Calculated properties

Crystal	Space group	System	Functional	Result
4H-silicon carbide	-	diffusion of carbon-site boron via carbon vacancies, q=-1	HSE06	barrier to migration along the (0 0 1) plane 4.17 eV; highest TS energy among impurity hops 3.31 eV
ordered ferroelectric Hf0.5Zr0.5O2	-	interstitial germanium diffusion, q=+4	r²SCAN	barrier to migration in the [1 0 0] direction 2.21 eV; E_m in the (0 1 0) plane (upper bound) 2.84 eV; E_m (3D, upper bound) 3.71 eV
diamond-cubic germanium	-	interstitial nickel diffusion, q=0	r²SCAN	migration energy for three-dimensional diffusion 0.33 eV
zinc-blende gallium(III) phosphide	-	interstitial indium diffusion, q=+1	r²SCAN	migration energy for three-dimensional diffusion 1.20 eV
rhombohedral lithium tantalate	-	interstitial silicon diffusion, q=+4	r²SCAN	migration barrier in all three dimensions 2.49 eV
Bi2S3 (bismuth(III) sulfide)	C2/m	migration of the sulfur vacancy, ion charge: -2, path: the easiest	HSE06 on a learned potential's paths	barrier height for migration 1.02 eV
wurtzite gallium(III) nitride	-	interstitial hydrogen diffusion, q=+1	HSE06	barrier to migration along the (0 0 1) plane 1.06 eV
zinc-blende ZnSe	-	interstitial helium diffusion, q=0	HSE06	migration barrier in all three dimensions 0.62 eV